AuSiAs (space group R3m) by TASK => theoretical E_g 1.6 eV
SrSn3Se4 (space group Cmmm) by CAM-B3LYP => theoretical E_g 2.6 eV